First-principles data

Fe5Pt3Ni4 [Pm] (+2.4% biaxial strain in the (001) plane) was studied in EAM (force field), where its average volume per atom equals 12 A^3/atom. Within MACE-MPA-0 (machine-learned potential), SnHfPb2O6 [I4mm] is found to have an average volume per atom of 14 A^3/atom.